First-principles data

Task: estimate the optB88-vdW result for Cs2Rb2AuIBr2 [Cmmm, no. 65] (remark: doubtful: it includes the strain energy of another functional's geometry).
Answer: formation enthalpy -1.58 eV/atom

Q: What does DFT-LDA give for lithium zinc phosphide [P4/nmm, no. 129] (remark: doubtful: it includes the strain energy of another functional's geometry)?
A: The formation enthalpy is -0.48 eV/atom.

Task: estimate the DFT (r2SCAN) result for ZrAuInSn [Pmmm, no. 47].
Answer: formation enthalpy -0.40 eV/atom

Task: estimate the PET-OMAD-S (machine-learned potential) result for Ca2AgY [P4mm, no. 99].
Answer: formation enthalpy -0.13 eV/atom

Q: What does rev-vdW-DF2 give for Hf2ZnGa3 [R-3m, no. 166]?
A: The formation enthalpy is -0.37 eV/atom.

Task: estimate the DFT (PBEsol) result for silver bismuthate [C2/m, no. 12].
Answer: formation enthalpy -0.60 eV/atom

Q: What does DFT (PBEsol) give for Ag2Sb2Se3S3 [Cm]?
A: The formation enthalpy is -0.06 eV/atom.

Q: What does DFT-LDA give for ordered Mg0.5Cd0.5SiP2 [I-4, no. 82] (remark: doubtful: it includes the strain energy of another functional's geometry)?
A: The formation enthalpy is -0.32 eV/atom.